| Compound | Space group | System | Theory | Remark | Result |
|---|---|---|---|---|---|
| Si3Ge (P-4m2) with 12.5% P occupancy of the Ge sites (dopant density 1.5×10²¹ cm⁻³) | - | neutral dopants arranged periodically in an ordered alloy, fixed undoped r2SCAN cell, without spin-orbit interaction | HSE06 on r2SCAN geometries | not checked against measurements; the sampled k-points may miss some valleys | Fermi level above the conduction band edge 0.560 eV |
| tetragonal (P42/nmc) ZrO2 with La on 12.5% of the cation sites and compensating vacancies on 3.12% of the O sites, with the dopants filling adjacent cation planes in turn, normal to the polar phase's a axis | - | Zr28La4O62 supercell, zero stress | r2SCAN+rVV10 | the tetragonal cell is distorted, and is tetragonal only on average; the cell is held, and may deform if free | effective polar phonon frequency 198 cm-1 |
| tetragonal (P42/nmc) HfO2 with Sc on 12.5% of the cation sites and compensating vacancies on 3.12% of the O sites | - | clamped to the polar phase's (111) plane at +2% biaxial strain, in its own lowest orientation, one quasi-random Hf28Sc4O62 cell | r2SCAN+rVV10 | not checked against measurements; the tetragonal cell is distorted, and is tetragonal only on average | shortest edge of the pseudocubic cell 5.061 Å; middle edge of the pseudocubic cell 5.097 Å; longest edge of the pseudocubic cell 5.173 Å |
| SiBr3N(CH3)2 adsorbed on the Si-terminated TiSi(210) surface (b < c < a) | - | - | optB88-vdW//rev-vdW-DF2 | the same calculation in rev-vdW-DF2 missed its lab check on binding energies | harmonic free energy of adsorption at 10 Pa (200 °C) 0.24 eV; harmonic free energy of adsorption at 10 Pa (300 °C) 0.52 eV; harmonic free energy of adsorption at 10 Pa (400 °C) 0.79 eV |
| amorphous indium-zinc oxide (1:5 In:Zn) | - | O atom (bonded to 1 In and 3 Zn; to 4 Zn without the defect; 3.00 Å from the defect) at interstitial H (charge -1; as a hydroxyl; nearest metals Zn at 2.4 Å, Zn at 2.5 Å, Zn at 2.5 Å, Zn at 2.6 Å and Zn at 2.7 Å) | HSE06 on r2SCAN geometries | such values missed their lab check; a learned potential made the glass; metals trap two of the electrons, and in HSE06 such forms are almost never as stable as charge +1; includes a lasting rearrangement of the glass | quadrupole coupling C_Q of ¹⁷O -1.17 MHz |
| 3C-SiC | F-43m | Mo on C's site, charge +2, Mo relaxed off the site, no free-carrier scattering, 1e20 defects/cm³ | PBEsol (partly with r2SCAN force constants) + T-matrix and Boltzmann transport | the same calculation in r2SCAN missed its lab check on dopants that give free carriers; the defect's scattering is probably a little low; may not be converged in the phonon mesh; from a small supercell, whose images affect the defect strongly | reduction of the lattice thermal conductivity at 300 K 70 %; added thermal resistivity at 300 K 4.8 m K/kW |
| Rh | Fm-3m | A step (close-packed, with a square microfacet) on the (111) surface, unreconstructed, one layer high, from the vicinal (112) surface with terraces 6.2 Å wide, for the Rh atom with 9 neighbours within 3.20 Å | PBEsol | - | outward displacement from the bulk site (normal to the vicinal surface) -0.07 Å; mean change in its bond lengths from the bulk -1.2 %; centre of its occupied d states (relative to the Fermi level) -2.67 eV |
| pristine C54 TiSi2(001) | - | surface Si atom (bonded to 2 Si and 4 Ti, and to O of the adsorbate; level with the adsorbate-free surface's top heavy atom) beside intact adsorbed O2, surface concentration Γ = 0.64 nm⁻² | r2SCAN on r2SCAN+rVV10 geometries | the thin slab distorts; the surface is metastable, as it has a lower form; at best metastable, as a reacted form is lower | Bader charge of Si (ground state) 0.32 e; Bader charge of Si (with the core hole, counting its charge) -0.22 e |
| dication [Ru(C3H6NO2)(H2O)4]²⁺ in water | - | octahedral, doublet, ligand bound by 1 amine N and 1 carboxyl O; ligand, in any protonation state: β-alaninate | B3LYP-D4/C-PCM with no outer waters | - | highest harmonic wavenumber 3793 cm-1 |
| perovskite SrTiO3 with 1 Sn for Ti in 8 formula units | - | stress-free | PBEsol | not checked against measurements | energy relative to 0.875 perovskite SrTiO3 + 0.125 perovskite SrSnO3 20.5 meV per formula unit |
| reaction 3 MoCl5(g) + SiCl4(g) + 19/2 H2(g) → Mo3Si(s) + 19 HCl(g) | - | - | CCSD(T) with measured sublimation enthalpies and rev-vdW-DF2's formation energy of the solid | - | reaction enthalpy at 298 K -1.41 eV |
| amorphous indium-zinc oxide (2:1 In:Zn) | - | In atom (bonded to 6 O; 3.51 Å from the defect) at interstitial H (charge +1; as a hydroxyl; nearest metals Zn at 2.7 Å, In at 2.7 Å, In at 2.9 Å, Zn at 3.0 Å and In at 3.2 Å) | HSE06 on r2SCAN geometries | such values missed their lab check, which had only other elements; a learned potential made the glass | quadrupole coupling C_Q of ¹¹⁵In 258 MHz |
| perovskite SrTiO3 with 7 Zr for Ti in 8 formula units | - | one quasi-random cell, stress-free, space group P-1 | PBEsol | not checked against measurements | lowest zone-center optical phonon (40-atom cell, no LO-TO splitting) 62 cm-1; highest zone-center optical phonon (40-atom cell, no LO-TO splitting) 787 cm-1 |
| conversion of Ta(NH)Br3* to Ta(HBr)NBr2* on N-terminated ε-TaN(10-11) | - | - | harmonic transition-state theory on r2SCAN+rVV10//rev-vdW-DF2 | the same calculation in rev-vdW-DF2 missed its lab check on barriers; only an estimate, as no saddle converged | log10 of the forward rate constant in s⁻¹ (200 °C) -9.6; log10 of the forward rate constant in s⁻¹ (300 °C) -5.6; log10 of the forward rate constant in s⁻¹ (400 °C) -2.8; log10 of the backward rate constant in s⁻¹ (300 °C) 8.0 |
| monoclinic InGaZnO4 | P2/m | W dopant on a Ga site, cation-ordered structure, total magnetic moment 0 μB for q = +3 and 1 μB for q = +2 | DD-r2SCAN | such values missed their lab check | emission width at 0 K (hole capture at charge +2) 0.51 eV |
| addition channel of the gas-phase WO2Cl2 + Si2H6 reaction leading to WO(SiH3O)(SiH3)Cl2 | - | - | r2SCAN-D4//ωB97X-D3(BJ) | not checked against measurements | activation enthalpy at 298 K (from separated reactants, singlet path) 112.1 kJ/mol |
| *SiCl2F2 → *SiCl2F + *F on the Ni/Si-terminated NiSi(111) facet | - | - | optB88-vdW//rev-vdW-DF2 | the same calculation in rev-vdW-DF2 missed its lab check; the saddle is mainly another motion than the bond's breaking | activation barrier from the adsorbed reactant 0.72 eV; energy of the transition state relative to the gas-phase reactant 0.29 eV |
| EtOH adsorbed on bare RuO2(110) | - | coverage 0.85 per nm², intact | vdW-DF2 | the same calculation in r2SCAN+rVV10 missed its lab check | adsorption energy (negative if bound) -1.45 eV |
| reaction Br2* → 2 Br* on Si-terminated hexagonal MoSi2(10-11) | - | - | rev-vdW-DF2 | this method missed its lab check; no saddle, as the path falls straight to the products; a reactant or product has no intact minimum | energy of the proposed path's top relative to the gas-phase reactant -0.96 eV |
| amorphous In-Ga-Zn oxide (In:Ga:Zn = 1:1:2) | - | Zn atom (neighbours O at 1.93, 1.94, 1.94 and 2.33 Å; nearest metal Ga at 2.82 Å; 2.37 Å from the defect) at an O vacancy (charge +2; the missing O was bonded to 2 Ga and 1 Zn; nearest metals Ga at 2.1 Å, Zn at 2.4 Å, Zn at 3.1 Å, Ga at 3.2 Å and Zn at 3.5 Å) | LAK on r2SCAN geometries | such values missed their lab check; a learned potential made the glass | quadrupole coupling C_Q of ⁶⁷Zn 39.2 MHz; field-gradient asymmetry η 0.21 |
| bare Ru(0001) | - | reaction Hf(OtBu)4 → Hf(OtBu)3* + OtBu* (Hf(OtBu)4 = tetrakis(tert-butoxo)hafnium) at a full inhibitor layer of pyridine (bound by pyridine → pyridine*; 2.5 per nm²), 1.57 nm² cell, gas at 10 Pa | transition-state theory on r2SCAN+rVV10 | not checked against measurements; the inhibitors move aside, over an unknown barrier; with estimated vibrations | log10 of the prefactor of the reaction from the adsorbed state in s⁻¹ (250 °C) 11.8; log10 of the rate constant of the reaction from the adsorbed state in s⁻¹ (250 °C) -5.4 |
| rutile GeO2 | P42/mnm | Y on Ge's site, in its lowest form at each charge | HSEsol | the supercell may bias an open shell's anisotropy; not checked against measurements | slope of the formation energy with tensile biaxial strain in the (001) plane (charge +1, Fermi level at the valence band top) -276 meV/%; slope of the formation energy with tensile strain under uniaxial stress along [100] (charge +1, Fermi level at the valence band top) -72 meV/% |
| SiHCH3 adsorbed on Si-terminated NiSi2(111) | - | - | rev-vdW-DF2 | this method missed its lab check | formation energy (against CH4(g), SiH4(g) and H2(g)) -0.14 eV |
| initially bare MgO(100), after adsorbing 11.4 HCl per nm² | - | 1.41 nm² cell | r2SCAN+rVV10 | a rebuilt layer, which a real surface needn't reach | number of broken back bonds in the cell 28 |